{"compound": "CrMnIrGe", "space_group": "F-43m", "method": "DFT (r2SCAN)", "remark": "elastically unstable", "volumetric mass density [g cm⁻³]": 11.3}
{"compound": "Y2Pt3CuSn4", "space_group": "P-4m2", "method": "DFT (r2SCAN)", "volumetric mass density [g cm⁻³]": 10.1}
{"compound": "BaTe3S6", "space_group": "Cmc2_1", "method": "r2SCAN+rVV10", "volumetric mass density [g cm⁻³]": 4.35}
{"compound": "AlTa3N4", "space_group": "Pm-3m", "method": "DFT (r2SCAN)", "remark": "elastically unstable", "volumetric mass density [g cm⁻³]": 12.6}
{"compound": "Ba2Pt3AgSb4", "space_group": "P-4m2", "method": "r2SCAN+rVV10", "volumetric mass density [g cm⁻³]": 9.87}
{"compound": "BaFe(AsO4)2", "space_group": "C2/m", "method": "r2SCAN+U", "volumetric mass density [g cm⁻³]": 4.60}
{"compound": "urea (carbamide)", "space_group": "P-42_1m", "method": "r2SCAN+rVV10", "volumetric mass density [g cm⁻³]": 1.43}
{"compound": "LaAu3Si", "space_group": "I4mm", "method": "DFT (r2SCAN)", "volumetric mass density [g cm⁻³]": 12}
{"compound": "ZrRhAu", "space_group": "I4mm", "method": "DFT (r2SCAN)", "remark": "elastically unstable", "volumetric mass density [g cm⁻³]": 12.3}
{"compound": "Sr2BiGaO5", "space_group": "Cmc2_1", "method": "DFT (r2SCAN)", "volumetric mass density [g cm⁻³]": 6.46}
{"compound": "BaGa2Sn3", "space_group": "P6/mmm", "method": "DFT (r2SCAN)", "remark": "elastically unstable", "volumetric mass density [g cm⁻³]": 6.19}
{"compound": "Ti3Rh4Zn", "space_group": "P4/mmm", "method": "DFT (r2SCAN)", "remark": "elastically unstable", "volumetric mass density [g cm⁻³]": 8.99}
{"compound": "CuAuAl2S4", "space_group": "I-42m", "method": "DFT (r2SCAN)", "volumetric mass density [g cm⁻³]": 4.71}
{"compound": "niocalite Ca7NbSi4O17F", "lab value": "density 3.3 g/cm³ (niocalite, calculated from X-ray cell)", "method": "DFT (r2SCAN)", "volumetric mass density [g cm⁻³]": 3.29}
{"compound": "Ba2Ag4GeSb3", "space_group": "P-4m2", "method": "r2SCAN+rVV10", "volumetric mass density [g cm⁻³]": 7.36}
{"compound": "LaAg(SeO4)2", "space_group": "P-3m1", "method": "DFT (r2SCAN)", "volumetric mass density [g cm⁻³]": 4.41}